Simulation summary

Q: What does r²SCAN give for the barium indium germanide BaInGe₂ [Pnma]?
A: The ⟨ε2^inter⟩ (800–2500 nm) is 25.

Task: estimate the r²SCAN result for intermetallic Sc₂ZrZn [Imm2].
Answer: ⟨ε2^inter⟩ (800–2500 nm) 33

Q: What does r²SCAN give for SrMnGe3 [P63/mmc]?
A: The ⟨ε2^inter⟩ (800–2500 nm) is 27.

Q: What does r²SCAN give for MgRh6B5 [C2/m]?
A: The ⟨ε2^inter⟩ (800–2500 nm) is 25.

Q: What does r²SCAN give for intermetallic Zr₂Ir₄Zn₃ [C2/m]?
A: The ⟨ε2^inter⟩ (800–2500 nm) is 45.

Q: What does r2SCAN+rVV10 give for the copper niobium selenide CuNb₄Se₈ [C2/m]?
A: The ⟨ε2^inter⟩ (800–2500 nm) is 6.5.

Q: What does r²SCAN give for intermetallic VIr [Cmmm]?
A: The ⟨ε2^inter⟩ (800–2500 nm) is 51.

Task: estimate the r²SCAN result for intermetallic Co₅Ni₄ [I4/mmm].
Answer: ⟨ε2^inter⟩ (800–2500 nm) 42

Task: estimate the r²SCAN result for the lanthanum ytterbium hydride La₂YbH₈ [Immm].
Answer: ⟨ε2^inter⟩ (800–2500 nm) 3.0

Q: What does r²SCAN give for D022 HfAl₃ [I4/mmm]?
A: The ⟨ε2^inter⟩ (800–2500 nm) is 15.

Task: estimate the r²SCAN result for TaPt5 [Cmmm].
Answer: ⟨ε2^inter⟩ (800–2500 nm) 36

Q: What does r²SCAN give for Zr6PtSb2 [P-62m]?
A: The ⟨ε2^inter⟩ (800–2500 nm) is 34.

Task: estimate the r²SCAN result for intermetallic LiYGa₄ [P6̄m2].
Answer: ⟨ε2^inter⟩ (800–2500 nm) 17

Q: What does r²SCAN give for the titanium tantalum aluminum carbide TiTaAlC [P3̄m1]?
A: The ⟨ε2^inter⟩ (800–2500 nm) is 31.

Q: What does r²SCAN give for the titanium vanadium aluminum carbide TiV₃Al₂C₂ [P3m1]?
A: The ⟨ε2^inter⟩ (800–2500 nm) is 28.

Task: estimate the r²SCAN result for intermetallic Au₂PdGa [P4/mmm].
Answer: ⟨ε2^inter⟩ (800–2500 nm) 18